{"formula": "4H-carborundum", "case": "O_{C}-F_{i} associate, 4H polytype, charge 0, spin 1/2, on the quasi-cubic site of C, about Cs symmetry, nucleus: C with 4 Si at 1.84 to 1.89 Å, 1.84 Å from the atom with the most spin, mean of 2 alike", "xc": "HSE06", "isotropic ¹³C hyperfine coupling a [MHz]": 23.2, "axial ¹³C hyperfine coupling b (A∥ = a + 2b) [MHz]": 0.91, "net spin on the atom (in its Voronoi cell) [electrons]": 0.023, "net s spin on the atom (in its PAW sphere) [electrons]": 0.003, "net p spin on the atom (in its PAW sphere) [electrons]": -0.004}